Computed values

When a neutral Co-on-Si antisite defect (Co_Si) in orthorhombic Co4SiGe [Pmc21, orthorhombic] (24-atom cell, from the pure elements) is calculated with DFT-r2SCAN, the defect formation energy is 1.37 eV. When a W-on-Te substitution (W_Te) in alpha-TeO2 [P41212, tetragonal] (1 in 8) is calculated with SCAN+rVV10 (remark: doubtful: it includes the strain energy of another functional's geometry), the ΔE_sub is -0.67 eV.